At the optB88-vdW level, Pb3Zn2STe4 [Cm] shows a heat of formation of -0.4 eV per atom.
At the r²SCAN level, BiInMg [F-43m] shows a heat of formation of -0.1 eV per atom.
At the LDA level, Ga2Se3 [Cmc21] shows a heat of formation of -0.5 eV per atom. In the lab, Ga2Se3 (cubic, F-43m) shows a formation enthalpy of -408.8 kJ/mol, or -0.8474 eV/atom (298 K).
At the OFR2 level, Ca2CdO3 [Immm] shows a heat of formation of -2.4 eV per atom.
According to SevenNet-l3i5 (machine-learned potential), Nb8TaW3 [C2/m] has a heat of formation of 0.0 eV per atom.
At the SevenNet-0 (machine-learned potential) level, Ba3GeSn2O9 [P-3m1] shows a heat of formation of -2.2 eV per atom.
At the PET-OMAD-S (machine-learned potential) level, Ge4S3Se2Sr [Immm] shows a heat of formation of -0.6 eV per atom.
According to PET-MAD-S 1.6 (machine-learned potential), AgF6GaSn [P312] has a heat of formation of -2.3 eV per atom.
At the mBEEF level, Ba2CoLi2O2Se2 [I4/mmm] (remark: doubtful: it includes the strain energy of another functional's geometry) shows a heat of formation of -1.8 eV per atom.
At the optB88-vdW level, Ag2NSr4 [I4/mmm] (remark: doubtful: it includes the strain energy of another functional's geometry) shows a heat of formation of -0.5 eV per atom.
At the SCAN level, AgAs [P-3m1] (remark: doubtful: it includes the strain energy of another functional's geometry) shows a heat of formation of 0.2 eV per atom.
According to r²SCAN+rVV10, AuCu4 [I4/m] has a heat of formation of 0.0 eV per atom.
At the r²SCAN level, HfMoP3Ta [R3] shows a heat of formation of -1.0 eV per atom.
According to r²SCAN, Ag2BaP2Sr [P-3m1] has a heat of formation of -0.9 eV per atom.
At the PBEsol level, Ba2O9Sc4Sr [R-3m] shows a heat of formation of -3.3 eV per atom.
According to GAM, ORb2SSeZn2 [Cm] has a heat of formation of -0.9 eV per atom.